{"formula": "orthorhombic MgZr3N", "sg": "Cmcm", "xc": "r²SCAN", "average Bader volume of Mg [Å^3]": 8.9, "average Bader volume of Zr [Å^3]": 23.7, "average Bader volume of N [Å^3]": 13.5}
{"formula": "tetragonal Ca4Rh", "sg": "I4_1/amd", "xc": "r²SCAN", "average Bader volume of Ca [Å^3]": 24.7, "average Bader volume of Rh [Å^3]": 62.3}
{"formula": "trigonal Pb3Zn3V2PoO14", "sg": "P321", "xc": "r²SCAN", "average Bader volume of Pb [Å^3]": 23.1, "average Bader volume of Zn [Å^3]": 10.2, "average Bader volume of V [Å^3]": 7.6, "average Bader volume of Po [Å^3]": 11.7, "average Bader volume of O [Å^3]": 15.2}
{"formula": "In3(BF4)F2", "sg": "Cmcm", "xc": "r2SCAN+rVV10", "average Bader volume of In [Å^3]": 31.0, "average Bader volume of B [Å^3]": 1.0, "average Bader volume of F [Å^3]": 15.4}
{"formula": "tetragonal NiRh4ZnAl2", "sg": "P4/mmm", "xc": "r²SCAN", "average Bader volume of Ni [Å^3]": 10.3, "average Bader volume of Rh [Å^3]": 18.3, "average Bader volume of Zn [Å^3]": 10.2, "average Bader volume of Al [Å^3]": 5.3}
{"formula": "orthorhombic Sr4Cu3Mn2O4Se4", "sg": "C222", "xc": "r²SCAN", "average Bader volume of Sr [Å^3]": 16.6, "average Bader volume of Cu [Å^3]": 14.0, "average Bader volume of Mn [Å^3]": 10.1, "average Bader volume of O [Å^3]": 13.2, "average Bader volume of Se [Å^3]": 28.1}
{"formula": "NaAgSrI4", "sg": "Imma", "xc": "r2SCAN+rVV10", "average Bader volume of Na [Å^3]": 10.0, "average Bader volume of Ag [Å^3]": 26.0, "average Bader volume of Sr [Å^3]": 20.3, "average Bader volume of I [Å^3]": 53.3}
{"formula": "SrCaNp2O8", "sg": "C2/m", "xc": "r2SCAN+U", "average Bader volume of Sr [Å^3]": 15.9, "average Bader volume of Ca [Å^3]": 11.6, "average Bader volume of Np [Å^3]": 13.7, "average Bader volume of O [Å^3]": 13.1}
{"formula": "YRhAl11", "sg": "C2/m", "xc": "r²SCAN", "average Bader volume of Y [Å^3]": 16.6, "average Bader volume of Rh [Å^3]": 32.5, "average Bader volume of Al [Å^3]": 15.2}
{"formula": "tetragonal Ca4Bi2S", "sg": "I4/mmm", "xc": "r2SCAN+rVV10", "average Bader volume of Ca [Å^3]": 15.9, "average Bader volume of Bi [Å^3]": 63.9, "average Bader volume of S [Å^3]": 28.9}
{"formula": "monoclinic Hf4NiPt3", "sg": "Pm", "xc": "r²SCAN", "average Bader volume of Hf [Å^3]": 13.5, "average Bader volume of Ni [Å^3]": 17.7, "average Bader volume of Pt [Å^3]": 24.2}
{"formula": "tetragonal Ir2PtB2", "sg": "I4/mmm", "xc": "r²SCAN", "average Bader volume of Ir [Å^3]": 15.4, "average Bader volume of Pt [Å^3]": 16.9, "average Bader volume of B [Å^3]": 5.2}
{"formula": "orthorhombic Lu7Pd2Te2", "sg": "Imm2", "xc": "r²SCAN", "average Bader volume of Lu [Å^3]": 19.4, "average Bader volume of Pd [Å^3]": 34.7, "average Bader volume of Te [Å^3]": 37.2}
{"formula": "tetragonal Sr2CuPdO4", "sg": "P4/mmm", "xc": "r2SCAN+U", "average Bader volume of Sr [Å^3]": 15.5, "average Bader volume of Cu [Å^3]": 11.8, "average Bader volume of Pd [Å^3]": 16.5, "average Bader volume of O [Å^3]": 12.4}
{"formula": "orthorhombic NaGd2CuS4", "sg": "Cmcm", "xc": "r²SCAN", "average Bader volume of Na [Å^3]": 10.4, "average Bader volume of Gd [Å^3]": 16.4, "average Bader volume of Cu [Å^3]": 13.6, "average Bader volume of S [Å^3]": 30.2}
{"formula": "monoclinic Tl2TbBiSe4", "sg": "P2/m", "xc": "r2SCAN+rVV10", "average Bader volume of Tl [Å^3]": 30.5, "average Bader volume of Tb [Å^3]": 17.2, "average Bader volume of Bi [Å^3]": 23.6, "average Bader volume of Se [Å^3]": 32.8}
{"formula": "monoclinic Zr2CoSn2", "sg": "C2/m", "xc": "r²SCAN", "average Bader volume of Zr [Å^3]": 16.4, "average Bader volume of Co [Å^3]": 17.1, "average Bader volume of Sn [Å^3]": 25.5}
{"formula": "tetragonal ordered Ca4Sb2.5As0.5", "sg": "I-4", "xc": "r2SCAN+rVV10", "average Bader volume of Ca [Å^3]": 15.2, "average Bader volume of Sb [Å^3]": 48.7, "average Bader volume of As [Å^3]": 42.5}
{"formula": "rhombohedral Li2ScGaBr6", "sg": "R3", "xc": "r2SCAN+rVV10", "average Bader volume of Li [Å^3]": 4.0, "average Bader volume of Sc [Å^3]": 10.5, "average Bader volume of Ga [Å^3]": 22.9, "average Bader volume of Br [Å^3]": 37.1}
{"formula": "monoclinic C12H8Cl2N4Ni", "sg": "P2_1/c", "xc": "r2SCAN+rVV10", "average Bader volume of Ni [Å^3]": 9.8, "average Bader volume of C [Å^3]": 10.1, "average Bader volume of N [Å^3]": 17.9, "average Bader volume of H [Å^3]": 5.7, "average Bader volume of Cl [Å^3]": 26.6}
{"formula": "trigonal Ba3Fe2TiO9", "sg": "P-3m1", "xc": "r2SCAN+U", "average Bader volume of Ba [Å^3]": 21.2, "average Bader volume of Fe [Å^3]": 7.0, "average Bader volume of Ti [Å^3]": 6.8, "average Bader volume of O [Å^3]": 12.4}
{"formula": "tetragonal YPd2GaSi", "sg": "P4/nmm", "xc": "r²SCAN", "average Bader volume of Y [Å^3]": 15.5, "average Bader volume of Pd [Å^3]": 21.0, "average Bader volume of Ga [Å^3]": 15.9, "average Bader volume of Si [Å^3]": 14.9}
{"formula": "tetragonal CaHfIr2Al", "sg": "I-4m2", "xc": "r²SCAN", "average Bader volume of Ca [Å^3]": 13.7, "average Bader volume of Hf [Å^3]": 14.5, "average Bader volume of Ir [Å^3]": 32.0, "average Bader volume of Al [Å^3]": 7.7}
{"formula": "tetragonal Y5RhPd4", "sg": "P4/mmm", "xc": "r²SCAN", "average Bader volume of Y [Å^3]": 15.3, "average Bader volume of Rh [Å^3]": 26.6, "average Bader volume of Pd [Å^3]": 27.0}
{"formula": "triclinic C14H12N4O2S", "sg": "P-1", "xc": "r2SCAN+rVV10", "average Bader volume of C [Å^3]": 9.9, "average Bader volume of H [Å^3]": 5.8, "average Bader volume of O [Å^3]": 17.3, "average Bader volume of N [Å^3]": 12.9, "average Bader volume of S [Å^3]": 24.4}
{"formula": "tetragonal TiNbRu2", "sg": "P4/mmm", "xc": "r²SCAN", "average Bader volume of Ti [Å^3]": 9.1, "average Bader volume of Nb [Å^3]": 13.4, "average Bader volume of Ru [Å^3]": 18.9}
{"formula": "orthorhombic Ba6Rh2Se", "sg": "Pnnm", "xc": "r²SCAN", "average Bader volume of Ba [Å^3]": 42.8, "average Bader volume of Rh [Å^3]": 47.1, "average Bader volume of Se [Å^3]": 43.9}
{"formula": "tetragonal AgCuAl2Te4", "sg": "I-4", "xc": "r2SCAN+rVV10", "average Bader volume of Ag [Å^3]": 24.4, "average Bader volume of Cu [Å^3]": 17.1, "average Bader volume of Al [Å^3]": 8.6, "average Bader volume of Te [Å^3]": 42.5}
{"formula": "monoclinic LaGa2Al", "sg": "C2/m", "xc": "r²SCAN", "average Bader volume of La [Å^3]": 23.7, "average Bader volume of Ga [Å^3]": 24.7, "average Bader volume of Al [Å^3]": 13.9}
{"formula": "tetragonal Sr2AgGa3Ge4", "sg": "P-4m2", "xc": "r²SCAN", "average Bader volume of Sr [Å^3]": 19.6, "average Bader volume of Ag [Å^3]": 22.1, "average Bader volume of Ga [Å^3]": 19.3, "average Bader volume of Ge [Å^3]": 24.4}
{"formula": "orthorhombic Cu4Ge", "sg": "Imma", "xc": "r²SCAN", "average Bader volume of Cu [Å^3]": 11.6, "average Bader volume of Ge [Å^3]": 15.1}
{"formula": "monoclinic PdSbTe", "sg": "P2_1/c", "xc": "r2SCAN+rVV10", "average Bader volume of Pd [Å^3]": 19.4, "average Bader volume of Sb [Å^3]": 25.4, "average Bader volume of Te [Å^3]": 29.3}